Computed values

RhCaTeO6 (space group #149) was studied in HSE06, where its computed bandgap energy equals 1.66 eV.
Mo4Sr7O19 (space group #12) was studied in HSE06, where its computed bandgap energy equals 3.44 eV.
Within HSE06, PtSi15C16 (space group Cm) is found to have a computed bandgap energy of 0.91 eV.
Within HSE06, Pt3Ba4O9 (space group #1) is found to have a computed bandgap energy of 3.40 eV.
In2SrSe2S2 (space group #66) was studied in HSE06, where its computed bandgap energy equals 2.92 eV.
Within HSE06, Ru16PbBa7O48 (space group #162) is found to have a computed bandgap energy of 2.32 eV.
Ba5Nb2O10 (space group Cmc21) was studied in HSE06, where its computed bandgap energy equals 4.36 eV.
HfFeI6 (space group #163) was studied in HSE06, where its computed bandgap energy equals 2.81 eV.
Within G0W0 with spin-orbit coupling, Ir2S7 (space group #11) is found to have a computed bandgap energy of 1.81 eV.
Within HSE06, half-Heusler SnInLi is found to have a computed bandgap energy of 0.00 eV.
Li4C3 (space group C2/m) was studied in DD-RSH-CAM, where its computed bandgap energy equals 2.14 eV.
Within DD-r2SCANH with spin-orbit coupling, Ba3AlP3 (space group Cmce) is found to have a computed bandgap energy of 1.54 eV.
ordered GeTe0.25Se0.75 (space group #31) was studied in r2SCAN+rVV10, where its computed bandgap energy equals 0.65 eV.
Na2ZnGeS4 (space group I-4) was studied in DD-r2SCANH with spin-orbit coupling, where its computed bandgap energy equals 4.53 eV.
Within HSE06, Zn2SiSe4 (space group I-42m) is found to have a computed bandgap energy of 3.04 eV.
Within HSE06, Hf6ZnN3 (space group #11) is found to have a computed bandgap energy of 0.00 eV.
Within HSE06, Ti2Ca2SrO7 (space group #139) is found to have a computed bandgap energy of 3.39 eV.
Within r2SCAN, Ta3SiC2 (space group #194) is found to have a computed bandgap energy of 0.00 eV.
Within GW (G0W0@r2SCAN), Ti7Zn16PbO32 (space group #12) (start: r²SCAN) is found to have a computed bandgap energy of 3.68 eV.
Within G0W0 with spin-orbit coupling, LiBiBr4 (space group P2/c) is found to have a computed bandgap energy of 3.38 eV.
Within HSE06, RuGd3O7 (space group #63) is found to have a computed bandgap energy of 2.16 eV.
Within HSE06, Sc3AgN (space group Pm-3m) is found to have a computed bandgap energy of 0.00 eV.
Within HSE06, Na4ZrSe4 (space group P42/nmc) is found to have a computed bandgap energy of 3.17 eV.
Within r2SCANh, Mg32BC15 (space group #229) is found to have a computed bandgap energy of 0.00 eV.